r2SCAN+rVV10 run on Si40C44H60 model of a-SiC:H at 42 at% H, reaction Si-CH3 + HCl → Si-Cl + CH4 of one molecule with one Si-CH3 bond, at one 1.89 Å bond picked for a low product, with the attacked Si bonded to 4 C, and the leaving C to 3 H and 1 Si at angles of 104°, 109° and 122° to the bond, at the transition state (remark: the glass is a bond-switching model; the highest of 2 saddles) finished: net charge on the attacked Si by Bader partitioning = 2.74 e, net Bader charge on the departing C = -0.74 e, q_Bader(Cl of the molecule) = -0.67 e, net atomic charge of the transferred H from Bader analysis = 0.32 e
rev-vdW-DF2//r2SCAN+rVV10 run on bare Ru(0001), reaction CCTBA → Co2(CO)6* + C6H10* (CCTBA = dicobalt hexacarbonyl tert-butylacetylene), 1.01 nm² cell (remark: r2SCAN+rVV10 missed its lab check on barriers; a higher saddle may lie on the way; crowded by its periodic images; the saddle covers only part of the step; the saddle may be that of another motion) finished: energy of the transition state with respect to the separated reactants = -5.76 eV
one-shot HSE06 on r2SCAN+rVV10 orbitals and geometries run on a free-standing (111) film of 2 cation layers cut from rhombohedral (R3) HfO2, indexed on a 5.1 × 5.1 × 5.1 Å cell, bare, faces named by its polarization as cut (remark: not checked against measurements; the film left that phase as it relaxed, and what it became depends on the search; the k-mesh can miss a band edge) finished: ionisation energy of the positively polarised face = 7.98 eV, IP on the negative side of the polarization = 7.98 eV, Eea (positively polarised face) = 1.66 eV, Eea (negatively polarised face) = 1.66 eV, calculated band gap (counting any surface states) = 6.3 eV
PBEsol + Landauer transport run on Zn at the Σ3 (111)[1-10] symmetric tilt grain boundary (coherent twin) in fcc Cu, substituting for Cu, 1.51 solute atoms per nm² (remark: the same calculation in r2SCAN missed its lab check on pure metals' clean boundaries; the solute hardly binds there; the solute's site lies off the boundary plane; may not be converged) finished: change in specific resistance relative to the clean grain boundary = -0.006 fΩ m², RA = 0.0207 fΩ m², electron reflection coefficient R (mean) = 2.25 %, ballistic Landauer conductance per unit area = 1.089 ×10¹⁵ S/m²
transition-state theory on rev-vdW-DF2//r2SCAN+rVV10 run on a-Ta2O5 (4.7 OH/nm²), HfCl4 adsorbed on a full inhibitor layer of butylphosphonic acid (bound by BuPO3H2 + OH* → PC4H10O3* + H2O; 4.7 per nm²), less one molecule per cell,, 1.27 nm² supercell (remark: not checked against measurements; one patch of a glass that a learned potential made; the reference layer relaxed to a lower form; the slab has a lower form; with estimated vibrations) finished: Arrhenius parameter Ea of molecular desorption at 250 °C = 1.36 eV, log10 of the rate coefficient for molecular desorption in s⁻¹ at 150 °C = 1.3, log10 of the rate coefficient for molecular desorption in s⁻¹ at 250 °C = 4.4, log10 of the rate coefficient for molecular desorption in s⁻¹ at 350 °C = 6.5
a mean-field microkinetic model on rev-vdW-DF2 (worse than guessing on published processes) run on NbSi2 film grown by thermal ALD from sequential NbBr5 and SiH3Cl exposures, in that order, on Si-terminated NbSi2(10-12), doses: 10 Pa for 2 s then 100 Pa for 10 s, with 5 s purges (remark: this model missed its lab check; some by-products' volatility is assumed; saturation is unsure, as dense layers rebuild the surface; no growth of NbSi2; that may be false, as this functional puts deposition too far uphill) finished: net areal density of Nb atoms added per cycle at 100 °C = 0.00 atoms/nm², net areal density of Si atoms added per cycle at 100 °C = 0.00 atoms/nm²
RPBE on r2SCAN+rVV10 geometries run on one K atom on free-standing monolayer 1H-WS2 with a vacancy of one W and all its six S neighbours (remark: not checked against measurements; the empty opening is metastable; leaving the opening costs more) finished: penetration barrier through the sheet from the landing site = 1.53 eV
a collision-limit estimate on ωB97M-V//PBE0-D3(BJ) run on the gas-phase reaction GaEt3 → GaEt2 + Et (remark: not checked against measurements) finished: log10 k∞ (s⁻¹), upper bound, 200 °C = -12.4, log10 k∞ (s⁻¹), upper bound, 300 °C = -6.7, log10 k∞ (s⁻¹), upper bound, 400 °C = -2.7
DFT-r2SCAN run on tungsten disilicide (WSi2) [I4/mmm], vacancy-mediated magnesium diffusion, substituting for Si, as a complex with a vacant Si site finished: Bader charge on Mg in the most stable configuration = 1.58 e, m_Mg, lowest-energy state = 0.0 μ_B, defect relaxation volume in the ground state = 3.0 Å³, d_min(Mg-Si) in the lowest-energy configuration = 2.56 Å, d_min(Mg-W) in the lowest-energy configuration = 2.62 Å
DFT-r2SCAN run on amorphous form of InGaZnO4, O atom (bonded to 2 In and 1 Zn; 3.76 Å from the defect) at an O vacancy (charge 0; the missing O was bonded to 3 In and 1 Zn; nearest metals In at 1.5 Å, In at 2.0 Å, In at 2.4 Å, Zn at 2.5 Å and Zn at 3.1 Å) (remark: such values missed their lab check; a learned potential made the glass) finished: ¹⁷O NMR quadrupolar coupling parameter C_Q = 4.80 MHz, electric field gradient asymmetry parameter = 0.59
r2SCAN-D4/SMD//B3LYP-D4 run on Ge cluster model Ge(OH)3-GeH3 undergoing Ge-Ge oxidation by peroxyacetic acid in water, stepwise oxidative pathway, 1 M etchant, 3 added explicit waters (remark: this method missed its lab check; the change with temperature is unreliable; ωB97M-V's barriers for Ge and SiGe are far above those from measured etch rates) finished: log10 of the per-bond transition state theory rate in s⁻¹ at 80 °C in 1 M etchant = 1.4
ωB97M-V/SMD//B3LYP-D4 with 12 explicit outer waters run on loss of H⁺ from [Fe(CH3N5)(OH)(H2O)4]²⁺ to form [Fe(CH3N5)(OH)2(H2O)3]⁺ in aqueous solution, ligand, in any protonation state: 5-aminotetrazolate (remark: this method missed its lab check; the method's mean absolute error on like measurements is 1.6 log units) finished: acid dissociation exponent at 25 °C = 3.9, ΔG°_rxn(25 °C) = 22.2 kJ mol⁻¹
a collision-limit estimate on PBE0-D3(BJ) run on gas-phase reaction TeMe(hmds) → TeMe + hmds, hmds: bis(trimethylsilyl)amido (remark: not checked against measurements; spin-orbit coupling is treated only roughly) finished: log10 k∞ (s⁻¹), upper bound, 200 °C = -5.8, log10 k∞ (s⁻¹), upper bound, 300 °C = -1.3, log10 k∞ (s⁻¹), upper bound, 400 °C = 1.8
DFT-PBEsol run on Zr-doped SrTiO3 perovskite (1 Zr replacing Ti per 4 f.u.), (110)-oriented film, in-plane lattice parameters fixed to those of SrRuO3, space group P1 (remark: not checked against measurements; for one orientation of the dopants) finished: lowest optical phonon frequency ω(Γ) for the 20-atom cell with no LO-TO correction = 46 cm⁻¹, highest optical phonon frequency at q = 0 (20-atom cell, no non-analytical correction) = 837 cm⁻¹
r2SCAN+rVV10 run on bare (110) face of tungsten, reaction SiMe2(nOct)(NMe2) → C12H28NSi* + H* (by C-H scission; SiMe2(nOct)(NMe2) = (dimethylamino)dimethyl(octyl)silane), 1.48 nm² supercell (remark: crowded by its periodic images) finished: dTS(C–H) of the bond cleaved in the reaction = 1.40 Å, lower bound on the imaginary frequency of the transition state = 965 cm⁻¹, zero-point energy correction to the transition-state energy relative to the separated reactants = -0.21 eV
BEEF-vdW on rev-vdW-DF2 geometries run on bare rutile TiO2(110), ordered monolayer of the thiol C18H38S (R-SH → RS* + H*, R = octadecyl, H* on a surface anion), 2.61 molecules per nm², 1 per cell (remark: this kind of calculation missed its lab check; sensitive to the slab's thickness; such changes were mostly too negative) finished: work function shift ΔΦ on coating (vacuum-level step, excluding band bending) = -0.66 eV
DFT-HSE06 run on Ge4 Y5 [Cmce], relaxed using the r2SCAN functional, b the shortest axis and a the longest finished: resistivity–mean free path product for transport along a, constant-λ approximation = 372 ×10⁻¹⁶ Ω m², ρ₀λ product along b (constant mean free path approximation) = 25.2 ×10⁻¹⁶ Ω m², product of bulk resistivity and electron mean free path for current along c, with constant mean free path = 24.0 ×10⁻¹⁶ Ω m², ρ×λ figure of merit (constant mean free path, from the isotropic average of the conductivity tensor) = 35.7 ×10⁻¹⁶ Ω m²
ωB97M(2)//PBE0-D3(BJ) run on gaseous Ru(PF3)3 (remark: a ground state's spin is unsure) finished: energy of the triplet relative to the singlet = 22.5 kJ mol⁻¹
PBEsol + Boltzmann transport with a constant relaxation time run on Bi7Cu4S12 [C2/m], r2SCAN structure, axes b < c < a (remark: the same calculation in r2SCAN missed its lab check on Hall coefficients for a constant mean free path; a component's sign depends on the scattering that is assumed; so anisotropic that a polycrystal's value can lie far from the mean) finished: orientation-averaged normal Hall coefficient at 295 K (low field, negative for n-type conduction) = -42.8 ×10⁻¹⁰ m³/C
r2SCAN+rVV10 run on amorphous Al2O3 surface with an F coverage of 7.2 nm⁻², ligand transfer F* + AlCl(CH3)2 → Cl* + AlF(CH3)2, which hands Cl to a top Al atom (originally bonded to 2 O and 2 F), 1.11 nm² surface cell (remark: one patch of a glass that a learned potential made; the surface is metastable, as it has a lower form) finished: bond length of the newly formed Cl–Al bond in the product state = 2.08 Å
r2SCAN + Boltzmann transport with a constant mean free path run on Al5 Ni2 Zr1 [I4/mmm], r2SCAN-optimized geometry (remark: this method missed its lab check; so anisotropic that a polycrystal's value can lie far from the mean) finished: ordinary RH (B ∥ a, B → 0, 295 K) = 3.35 ×10⁻¹⁰ m³/C, low-field ordinary Hall coefficient RH at 295 K for B ∥ c = 1.06 ×10⁻¹⁰ m³/C, orientation-averaged normal Hall coefficient at 295 K (low field, negative for n-type conduction) = 2.58 ×10⁻¹⁰ m³/C
r2SCAN+rVV10 run on Ge(100)-(2×1), with one H on each dimer atom, etch step (*Ge)2(*GeH)GeH + HF(g) → (*Ge)2(*GeH)GeF + H2(g) (HF replacing H), 1.28 nm² cell (remark: not checked against measurements) finished: adsorption energy E_ads before reaction (negative = exothermic) = -0.24 eV, ΣE(isolated products) − ΣE(isolated reactants) = -0.37 eV, reaction energy before product desorption (relative to isolated reactants) = -0.43 eV, desorption energy of the gas-phase product = 0.06 eV
DFT-r2SCAN run on the Σ5 (001) twist grain boundary in rock-salt TiC finished: radius of the largest sphere that contains no nucleus = 1.86 Å
transition-state theory on rev-vdW-DF2//r2SCAN+rVV10 run on amorphous Si3N4 with 4.3 NH2 and 4.3 NH per nm², reaction N-H* + MoCl5 → N-MoCl4* + HCl at a full inhibitor layer of acetic acid (bound by AcOH + NH2* → C2H3O2* + NH3; 4.3 per nm²), less one molecule per cell,, 1.16 nm² cell, gas at 10 Pa (remark: not checked against measurements; a higher saddle may lie on the way; from a constrained structure, not a true saddle; its edge-sharing tetrahedra may be unusually reactive; one patch of a glass that a learned potential made; the by-product is still bonded; the slab has a lower form; with estimated vibrations) finished: log10 of the net turnover frequency in s⁻¹ at 250 °C, neglecting competing reactions = 3.4, log10 of the net turnover frequency in s⁻¹ at 400 °C, neglecting competing reactions = 2.3, log10 of the net turnover frequency in s⁻¹ at 550 °C, neglecting competing reactions = 1.5